Calculated properties

At the DFT (LDA) level, a sheet of 2H-WSSe (1 layer) shows an average electron effective mass of 0.66 m_0.

At the DFT-PBE level, the TiAl3-type TaGa3(100) surface (3.8 Å film) shows a surface energy γ of 1.5 J/m^2.

According to DFT (LDA), a sheet of Ge6Te5S has an E_form of 0.0 eV atom⁻¹.

According to DFT-PBEsol, the (100) surface of WMoN2 (Pnnm) (7.3 Å film) has a DOS within ~0.2 eV of EF of 0.414 states/eV per atom.